First-principles data

Task: estimate the r2SCAN meta-GGA result for NiHgLi4O4 (R-3m, rhombohedral).
Answer: maximum local moment m_max 1.37 Bohr magnetons, net magnetization 0.00 T and energy of the lowest non-ferromagnetic order relative to the ferromagnetic state -11 meV per magnetic atom